When the gas-phase ion-pair formation e⁻ + AlH(NMe2)2 → Al(NMe2)2⁺ + H⁻ + e⁻ is calculated with ωB97M-V//ωB97X-D3(BJ) (remark: not checked against measurements), the thermochemical threshold at 0 K is 9.19 eV.

We ran CCSD(T)//ωB97X-D3(BJ) on the gas-phase dissociative electron attachment e⁻ + CO → C + O⁻ (remark: not checked against measurements) and found that its thermochemical threshold at 0 K is 9.61 eV.